trigonal Cd₂SeTe(11-20) surface (P3m1), 11.0 Å film by GGA-PBEsol (remark: doubtful: it includes the strain energy of another functional's geometry) → surface energy 0.24 J/m2
alpha-LiGaO₂(11-20) surface, 4.4 Å film by WC (remark: doubtful: it includes the strain energy of another functional's geometry) → surface energy 1.90 J/m2